DFT results

Crystal; Space group; Case; Functional; Remark; Result
MnRuCo2Pb2; P-3m1; -0.75% uniaxial strain along [1-100]; PET-OMat-S (machine-learned potential); -; average volume per atom 15.8 Å^3/atom
Sr2Ti2Bi2OF2; I4/mmm; -; DFT-r2SCAN; -; average volume per atom 20.3 Å^3/atom
Al3As2Sb; P3m1; -; MACE-MPA-0 (machine-learned potential); -; bulk elastic modulus 67 GPa
ZrS2; -; sheet, on the lattice of SnS2; MS2; -; electron affinity (EA) 5.28 eV
HfMo2N3; C2/m; +2.4% biaxial strain in the (010) plane, other dimensions held; PET-MAD-S 1.6 (machine-learned potential); -; "strain energy 25.56 meV per atom; average in-plane normal stress (+ tensile, − compressive) 15.41 GPa"
In4Ga3AlN8; P3m1; -; PET-OMat-S (machine-learned potential); -; average volume per atom 13.7 Å^3/atom
K2Zn6O7; P42/mnm; -; TPSS; doubtful: the cells may differ in a second way, such as a distortion that only some of them made, so their differences needn't come from the stated change; calculated min. direct gap 0.923 eV
Ga2Al5As7; C2; -1.5% biaxial strain in the (100) plane; DFT-PBE; -; harmonic average of the effective mass of holes over crystal directions 0.202 m₀
Au4PbBi; F-43m; +0.8% biaxial strain in the (001) plane; DFT-PBE; -; "near-Fermi-level density of states (DOS, window half-width ≈ 0.2 eV) 0.360 states/eV per atom; average in-plane normal stress (+ tensile, − compressive) 0.345 GPa"
Si3C5; -; sheet, -0.8% biaxial strain in its plane; DFT-PBEsol; doubtful; ionization potential 4.77 eV
HfNb3; P2/m; -; DFT-PBEsol; -; near-Fermi-level density of states (DOS, window half-width ≈ 0.2 eV) 1.413 states/eV per atom
Ga4Al2Sb2PN3; Pm; -; DFT-PBE; doubtful: it includes the strain energy of another functional's geometry; formation enthalpy -0.18 eV atom⁻¹